DFT results

crystal	space group	system	theory	result
K2NiP2	Cmcm, No. 63	neutral vacant nickel site (VNi)	r2SCANh	change in net magnetic moment per vacancy 0.00 μ_B
KLiTe	P4/nmm, No. 129	-	r2SCAN meta-GGA	density 3.19 g/cm3; decomposition energy (negative if stable) -57 meV per atom; atomisation energy per atom 2.83 eV atom⁻¹